Computed values

Compound & Symmetry & System & Functional & Calculated band gap [eV] \\
\hline
tetragonal MgHgGe₂As₄ & I-4, No. 82 & -1.2% uniaxial strain along [001] & r2SCANh & 0.8 \\